First-principles data

With ωB97X-D3(BJ), we obtain for the gas-phase ligand exchange CuI + SiH3N(CH3)2 → Cu(N(CH3)2) + SiH3I a reaction entropy at 298 K and 1 bar of 4.6 J/(mol K) and a zero-point contribution to the reaction enthalpy of -5.1 kJ/mol.